Calculated properties

rev-vdW-DF2 gives Ti(CH3NCH2)(N(CH3)2) adsorbed on Si-terminated C49-TiSi2(021) (axes a < c < b) a nearest-neighbour Ti_ads–Si_surf distance of 2.56 Å, a d<sub>min</sub>(Ti_ads-Ti_surf) of 2.86 Å, a nearest-neighbour C_ads–Si_surf distance of 1.94 Å, a nearest-neighbour N_ads–Si_surf distance of 1.87 Å, a longest Ti–N bond in the adsorbed species of 2.15 Å and a longest C–N bond in the adsorbed species of 1.48 Å.